Calculated properties

Task: estimate the r2SCAN+U result for Cu<sub>3</sub>Sc<sub>2</sub>InO<sub>6</sub> [P6<sub>3</sub>/mcm].
Answer: modulus of elasticity in shear 42 GPa and elastic modulus (E) 115 GPa

Task: estimate the r2SCAN result for YTaPt<sub>2</sub>Sn<sub>2</sub> [I-42d].
Answer: modulus of elasticity in shear 65 GPa and elastic modulus (E) 169 GPa

Task: estimate the PBEsol result for Co<sub>2</sub>P (dicobalt phosphide) [Fm-3m].
Answer: modulus of elasticity in shear 121 GPa and elastic modulus (E) 312 GPa

Task: estimate the r2SCAN+rVV10 result for Cu<sub>4</sub>MoO<sub>5</sub> [I-4].
Answer: modulus of elasticity in shear 15 GPa and elastic modulus (E) 41 GPa

Task: estimate the r2SCAN result for SrLaC<sub>4</sub> [Imma].
Answer: modulus of elasticity in shear 34 GPa and elastic modulus (E) 88 GPa

Q: What does r2SCAN+rVV10 give for MgCdSe4 [R-3]?
A: The modulus of elasticity in shear is 28 GPa and the elastic modulus (E) is 73 GPa.

Q: What does r2SCAN give for CaZnGaAs<sub>2</sub> [R-3m]?
A: The modulus of elasticity in shear is 42 GPa and the elastic modulus (E) is 103 GPa.

Q: What does r2SCAN give for Mn<sub>3</sub>Co<sub>3</sub>Ge<sub>2</sub>Si [P-62m]?
A: The modulus of elasticity in shear is 71 GPa and the elastic modulus (E) is 184 GPa.

Q: What does r2SCAN+rVV10 give for Cs<sub>2</sub>AgSbSe<sub>4</sub> [P-1]?
A: The modulus of elasticity in shear is 7 GPa and the elastic modulus (E) is 19 GPa.

Q: What does r2SCAN give for ScHf3N4 [Pm-3m]?
A: The modulus of elasticity in shear is 185 GPa and the elastic modulus (E) is 451 GPa.

Q: What does r2SCAN give for Cu3ZnS4 [P-43m]?
A: The modulus of elasticity in shear is 21 GPa and the elastic modulus (E) is 59 GPa.

Task: estimate the r2SCAN result for CaSi<sub>2</sub> (calcium disilicide) [I4<sub>1</sub>/amd].
Answer: modulus of elasticity in shear 44 GPa and elastic modulus (E) 108 GPa

Q: What does r2SCAN give for PbPtS [P2<sub>1</sub>3]?
A: The modulus of elasticity in shear is 54 GPa and the elastic modulus (E) is 140 GPa.

Task: estimate the r2SCAN result for Sr<sub>3</sub>(AsO<sub>4</sub>)<sub>2</sub> (strontium arsenate) [R-3m].
Answer: modulus of elasticity in shear 44 GPa and elastic modulus (E) 115 GPa

Task: estimate the r2SCAN result for CuAu-ordered Ga<sub>2</sub>AsP.
Answer: modulus of elasticity in shear 53 GPa and elastic modulus (E) 130 GPa

Task: estimate the r2SCAN+D4 result for Sb<sub>2</sub>TeS<sub>2</sub> [Pnma].
Answer: modulus of elasticity in shear 10 GPa and elastic modulus (E) 24 GPa

Q: What does r2SCAN+rVV10 give for trigonal Cd2GaAsS2 [P3m1]?
A: The modulus of elasticity in shear is 24 GPa and the elastic modulus (E) is 64 GPa.

Q: What does r2SCAN give for LiSc<sub>2</sub>Au [F-43m]?
A: The modulus of elasticity in shear is 33 GPa and the elastic modulus (E) is 86 GPa.

Task: estimate the r2SCAN result for In4AsSe [P-3m1].
Answer: modulus of elasticity in shear 24 GPa and elastic modulus (E) 60 GPa

Task: estimate the r2SCAN result for Li2Cu9NiGa4S16 [P-42m].
Answer: modulus of elasticity in shear 25 GPa and elastic modulus (E) 67 GPa

Q: What does r2SCAN+rVV10 give for AgSbTe [C2/m]?
A: The modulus of elasticity in shear is 16 GPa and the elastic modulus (E) is 41 GPa.

Q: What does r2SCAN give for SrSbO<sub>2</sub>Br [Cmcm]?
A: The modulus of elasticity in shear is 27 GPa and the elastic modulus (E) is 68 GPa.

Q: What does r2SCAN give for ScIn(BO3)2 [R-3]?
A: The modulus of elasticity in shear is 82 GPa and the elastic modulus (E) is 214 GPa.

Q: What does r2SCAN give for Pa<sub>3</sub>Tc<sub>2</sub>RhSn<sub>3</sub> [P-6]?
A: The modulus of elasticity in shear is 30 GPa and the elastic modulus (E) is 85 GPa.

Task: estimate the PBEsol result for MgV2CN2 [P63/mmc].
Answer: modulus of elasticity in shear 138 GPa and elastic modulus (E) 350 GPa

Q: What does r2SCAN+rVV10 give for AgRh<sub>3</sub>As<sub>2</sub>Se<sub>6</sub> [P1]?
A: The modulus of elasticity in shear is 60 GPa and the elastic modulus (E) is 153 GPa.

Task: estimate the r2SCAN+rVV10 result for InSiSe<sub>3</sub> [P-31m].
Answer: modulus of elasticity in shear 19 GPa and elastic modulus (E) 47 GPa

Q: What does r2SCAN+U give for LiNiO<sub>2</sub> (lithium nickel oxide) [C2/m]?
A: The modulus of elasticity in shear is 83 GPa and the elastic modulus (E) is 207 GPa.

Q: What does r2SCAN give for CsYZnTe<sub>3</sub> [Cmcm]?
A: The modulus of elasticity in shear is 12 GPa and the elastic modulus (E) is 31 GPa.

Q: What does r2SCAN+rVV10 give for Na<sub>2</sub>Ca<sub>5</sub>Si<sub>4</sub>S<sub>8</sub> [P-3m1]?
A: The modulus of elasticity in shear is 33 GPa and the elastic modulus (E) is 83 GPa.

Task: estimate the r2SCAN result for Se<sub>2</sub>S [P2<sub>1</sub>/c].
Answer: modulus of elasticity in shear 6 GPa and elastic modulus (E) 15 GPa

Q: What does r2SCAN+U give for pyrochlore tungsten trioxide?
A: The modulus of elasticity in shear is 111 GPa and the elastic modulus (E) is 262 GPa.